First-principles data

- Be$_{4}$IBr$_{6}$Cl (Pm), 1 + 1 superlattice: r2SCAN+D3(BJ) formation energy -1.30 eV/atom
- Cs2Sn2IBr4Cl (P4/mmm), 1 + 1 superlattice: PBEsol (remark: doubtful: the gap is so narrow that the bands may be inverted) hole mass (harmonic mean over directions) 0.031 m_e
- Pb$_{4}$GeCSn$_{2}$ (P$\bar{4}$m2), 3 + 3 superlattice: PBEsol formation energy 0.68 eV/atom
- In$_{2}$NAs (P$\bar{4}$m2): r2SCAN+D4 density of states within about 0.4 eV of the Fermi level 0.175 states/eV per atom
- TiRuNiAl (P4mm): PBE formation energy -0.66 eV/atom
- TiSe2, sheet: PBE+D3(BJ) formation energy -1.00 eV/atom
- Bi$_{2}$Te$_{3}$, nanosheet, two layers, parallel, Te over a deeper Te: HSE06@PBE calculated band gap 0.84 eV
- fergusonite LuTaO$_{4}$ (C2/c): PBE formation energy -3.29 eV/atom